Computed values

Compound & Space group & System & Theory & Remark & Computed band gap [eV] & lab value \\
\hline
MgPt2Al & I4/mmm & - & HSE03+SOC & - & 0.00 & - \\
AuAgS4 & No. 13 & - & LC-ωPBE & - & 5.63 & - \\
thorium monoselenide (ThSe) & - & slab model of the (110) surface, about 10 Å thick & HSE & - & 0.00 & - \\
Mg6Pt5Ag(001) surface & No. 10 & 13.7 Å film & HISS & - & 0.00 & - \\
TaCo4Ga3(100) surface & No. 139 & 4.1 Å film & HISS & - & 0.00 & - \\
Mg3Au2Ag2 & R-3m & - & HSE & - & 0.00 & - \\
BaAg2InSe4(100) surface & No. 121 & 10.8 Å film & HISS & - & 0.00 & - \\
Hf6CuTe2 & - & (10-10) film, about 13 Å thick (on the ordered crystal's own axes), with Ti for the outermost Hf & HSE & - & 0.00 & - \\
TiNbCo2Pt2Al2 & No. 21 & - & mBEEF & - & 0.00 & - \\
LaBi3 & I4/mmm & (100) surface, 11.8 Å film & HSE & - & 0.00 & - \\
Sc3Zr & No. 123 & - & HSE & - & 0.00 & - \\
Ca2LaGa6(10-10) surface & No. 191 & 12.7 Å film & HSEsol & - & 0.00 & - \\
ZrTiSiGe & Pm & (010) surface, 12.9 Å film & HSE & - & 0.00 & - \\
TaNbN & P-3m1 & - & GGA-PBEsol & - & 0.00 & - \\
NbSn2 & I4/mcm & - & HSE & - & 0.00 & NbSn2 (Fddd): band gap 0 eV (a metal, no gap) \\
LuCuO2(11-20) surface & No. 166 & 5.1 Å film & r²SCAN+rVV10 & - & 1.69 & - \\
HfSnO4 & No. 13 & - & HSE & - & 5.26 & - \\
TaRuCo(10-10) surface & No. 194 & 3.6 Å film & HSE & - & 0.00 & - \\
GeAs2Te4 & No. 166 & 2D form, 2 layers & HISS & - & 0.79 & - \\
Ga2Al2NP3(11-20) surface & No. 156 & 5.5 Å film & HSE & - & 2.07 & - \\
MgRuGa(110) surface & No. 107 & 6.7 Å film & GGA-PBEsol & - & 0.00 & - \\
CoIrSb2O8 & No. 2 & - & HSE & - & 0.00 & - \\
EuCdSn & P63mc & (10-10) surface, 16.9 Å film & HISS & - & 0.00 & - \\
Ca3Sn2PbHg3O6Cl6 & No. 8 & - & HSE12s & - & 3.21 & - \\
Y2GaSi2(100) surface & No. 71 & 6.0 Å film & r²SCAN+D3(BJ) & - & 0.00 & - \\
Ti6In2N(10-10) surface & No. 164 & 15.3 Å film & GGA-PBEsol & - & 0.00 & - \\
InZnVF6 & No. 149 & - & GGA-PBEsol & doubtful: the cell's symmetry or starting geometry may have kept it from a lower structure & 0.00 & - \\
Mg4CuZn(100) surface & No. 97 & 9.8 Å film & HSE12s & - & 0.00 & - \\
Sc8ZnCuSe2S4 & No. 12 & - & GGA-PBEsol & - & 0.00 & - \\
HfIn2(010) surface & No. 65 & 6.7 Å film & HSE & - & 0.00 & - \\
RbK2I3 & P-3m1 & (10-10) surface, 13.1 Å film & HSE & - & 3.52 & - \\
Hf5Ru6Sn & No. 71 & - & HSE & - & 0.00 & - \\